Simulation summary

Calculations on In4As3Bi (P-43m) with r²SCAN yield a bulk modulus K of 51 GPa. Calculations on Sn3Se4Te2 (P-3m1) with LDA (remark: doubtful: it relaxed to a cell whose proportions differ from the given one's by over 8%) yield an atomic volume of 25.8 Å³/atom. Experiment gives unstrained SiSe2 (phase not stated) a band gap of 2.4 eV. With HSE06+D3(BJ), we obtain for SiSe2 (P-3m1) (with the lattice vectors of SiS2) a calculated band gap of 0.63 eV. With PBEsol, we obtain for Mg2Pd3Sn (P-3m1) a wavenumber of the lowest-lying optical phonon at the Brillouin zone centre (negative if imaginary) of 84.59 cm⁻¹, a phonon-induced electrical resistivity parallel to the basal plane at 300 K of 8.805 μΩ-cm, a phonon-induced electrical resistivity in the c direction at 300 K of 8.333 μΩ-cm, an electron-phonon mass enhancement parameter λ of 0.333 and a 300 K electron mean free path of 13.04 nm. Calculations on VRh7 (Fm-3m) with HSE06 yield an atomic volume of 13.4 Å³/atom. Calculations on Mg5CdO6 (Amm2) with HSE06 yield a calculated lowest direct band-gap energy E_dir of 3.965 eV. Calculations on BaSrTe2 (R-3m) (+1.5% uniaxial strain along [11-20]) with MACE-MPA-0 (machine-learned potential) yield a wavenumber of the lowest-lying optical phonon at the Brillouin zone centre (negative if imaginary) of 75.09 cm⁻¹. With r²SCAN, we obtain for Ru2CuAl3 (P4/mmm) a DOS near EF (about ±0.2 eV) of 0.315 states/eV per atom, an isotropically averaged Drude plasma energy of 5.249 eV, a free-carrier plasma energy in the ab plane of 5.774 eV, an unscreened plasma frequency along c of 3.996 eV, a direction-averaged ρλ of 13.28 10⁻¹⁶ Ω m² and a basal-plane resistivity scaling figure of merit (ρ0λ) of 10.96 10⁻¹⁶ Ω m². Calculations on BaLaTe2 (R-3m) (ε_biax = -1% in the (0001) plane) with r²SCAN yield an atomic volume of 38.0 Å³/atom. Calculations on ZnHfO3 (Pnma) with r²SCAN yield a unit-cell edge length a of 5.399 Å, a b-axis lattice constant of 7.862 Å, a length of lattice vector c of 5.320 Å, a ρ_calc of 8.586 g/cc, a mean NN distance of 2.018 Å and a mean bond length at the Hf site for 6-fold coordination of 2.089 Å. With HSE06, we obtain for Mo2Al (I4/mcm) a calculated band gap of 0.00 eV. With HSE06, we obtain for ordered Si1.5Sn0.25Ge0.25C (Cm) a calculated band gap of 0.00 eV.